When rhombohedral Ga5P4As (space group R3m) (+3% shear strain between [0001] and [1-100]) is calculated with PET-OMAD-S (machine-learned potential), the energy relative to the unstrained structure is 2.233 meV per atom and the shearing stress is 1.134 GPa. When monoclinic Bi4AsO4Br (space group C2/m) (-1% uniaxial strain along [100]) is calculated with PBE, the energy relative to the unstrained structure is 0.594 meV per atom and the uniaxial stress σ (positive in tension) is -0.876 GPa. We ran PET-OMat-S (machine-learned potential) on orthorhombic Al2GaLa2As (space group Imm2) (+0.8% biaxial strain in the (001) plane) and found that its energy relative to the unstrained structure is 1.054 meV per atom and its average in-plane stress (tensile positive) is 0.872 GPa. We ran HSE06 on orthorhombic MoW3O12 (space group Pmm2) (+3% uniaxial strain along [010], other dimensions held) (remark: doubtful: it includes the strain energy of another functional's geometry) and found that its energy relative to the unstrained structure is 21.27 meV per atom. When orthorhombic NbTaP2 (space group Imm2) (+1% biaxial strain in the (010) plane, other dimensions held) is calculated with LDA, the energy relative to the unstrained structure is 4.258 meV per atom and the average in-plane stress (tensile positive) is 4.654 GPa. When trigonal SnSi7C8 (space group P3m1) (-1.6% biaxial strain in the (0001) plane) is calculated with r²SCAN, the energy relative to the unstrained structure is 10.39 meV per atom and the average in-plane stress (tensile positive) is -9.642 GPa. We ran PBEsol+D3(BJ) on hexagonal GaIn2As3 (space group P63mc) (+0.5% biaxial strain in the (0001) plane) and found that its energy relative to the unstrained structure is 0.414 meV per atom and its average in-plane stress (tensile positive) is 0.662 GPa. When orthorhombic Sn2InLiO6 (space group Pmm2) (-1% biaxial strain in the (001) plane) is calculated with MACE-MPA-0+D3(BJ) (machine-learned potential), the energy relative to the unstrained structure is 1.787 meV per atom and the average in-plane stress (tensile positive) is -2.082 GPa. We ran MACE-MPA-0+D3(BJ) (machine-learned potential) on AgAl5Se8 (space group F-43m) (-1.5% biaxial strain in the (001) plane) and found that its energy relative to the unstrained structure is 1.434 meV per atom and its average in-plane stress (tensile positive) is -0.708 GPa. We ran PET-MAD-S 1.6 (machine-learned potential) on T-La2CuO4 (space group I4/mmm) (+2% uniaxial strain along [001], other dimensions held) and found that its energy relative to the unstrained structure is 4.183 meV per atom and its uniaxial stress σ (positive in tension) is 4.952 GPa. We ran rev-vdW-DF2 on trigonal MoWSTe3 (space group P3m1) (+2.4% biaxial strain in the (0001) plane, other dimensions held) and found that its energy relative to the unstrained structure is 13.72 meV per atom and its average in-plane stress (tensile positive) is 3.786 GPa. When GeSi2P4 (space group P21/m) (-1.2% biaxial strain in the (100) plane) is calculated with PBEsol, the energy relative to the unstrained structure is 2.185 meV per atom and the average in-plane stress (tensile positive) is -1.165 GPa. When HfWO5 (space group Pmn21) (-1.5% uniaxial strain along [100]) is calculated with SevenNet-0+D3(BJ) (machine-learned potential), the energy relative to the unstrained structure is 2.438 meV per atom and the uniaxial stress σ (positive in tension) is -3.601 GPa. When orthorhombic Ge7Si (space group Pmm2) (+3% biaxial strain in the (100) plane, other dimensions held) is calculated with PBE, the energy relative to the unstrained structure is 19.02 meV per atom and the average in-plane stress (tensile positive) is 3.984 GPa. When hexagonal La2O3 (space group P-3m1) (+1.5% biaxial strain in the (0001) plane) is calculated with PBEsol, the energy relative to the unstrained structure is 4.872 meV per atom and the average in-plane stress (tensile positive) is 3.303 GPa. We ran PBE on tetragonal InSc2YN4 (space group I-4m2) (-1% biaxial strain in the (001) plane) and found that its energy relative to the unstrained structure is 2.892 meV per atom and its average in-plane stress (tensile positive) is -3.547 GPa. We ran PET-MAD-S 1.6 (machine-learned potential) on orthorhombic Si8CGe7 (space group Amm2) (+1% uniaxial strain along [100]) and found that its energy relative to the unstrained structure is 0.813 meV per atom and its uniaxial stress σ (positive in tension) is 1.318 GPa. We ran r²SCAN on a 2D form of Sb2Se2Te (+2.25% biaxial strain in its plane) (remark: doubtful: it includes the strain energy of another functional's geometry) and found that its energy relative to the unstrained structure is 0.099 meV per atom. We ran PBE on trigonal TiSiC2 (space group P3m1) (+1.2% biaxial strain in the (0001) plane) and found that its energy relative to the unstrained structure is 3.889 meV per atom and its average in-plane stress (tensile positive) is 4.379 GPa. When GeSiO4 (space group Cmmm) (-1% uniaxial strain along [100]) is calculated with PBE, the energy relative to the unstrained structure is 1.371 meV per atom and the uniaxial stress σ (positive in tension) is -4.553 GPa. When KIn2CSb (space group P4mm) (+3% biaxial strain in the (001) plane, other dimensions held) is calculated with MACE-MPA-0 (machine-learned potential), the energy relative to the unstrained structure is 10.55 meV per atom and the average in-plane stress (tensile positive) is 1.826 GPa. We ran PET-OMat-S (machine-learned potential) on a sheet of ZrSnS2Se2 (-1% uniaxial strain along a shortest lattice vector) and found that its energy relative to the unstrained structure is 0.762 meV per atom and its σ2D (uniaxial, tensile positive) is -0.601 N/m. We ran revPBE on monoclinic AlGaIn4N6 (space group Cm) (+2% uniaxial strain along [001]) and found that its energy relative to the unstrained structure is 2.952 meV per atom and its uniaxial stress σ (positive in tension) is 3.246 GPa. When tetragonal Al2GaInN4 (space group P-42m) (-1% uniaxial strain along [100]) is calculated with PBE, the energy relative to the unstrained structure is 0.582 meV per atom and the uniaxial stress σ (positive in tension) is -1.451 GPa.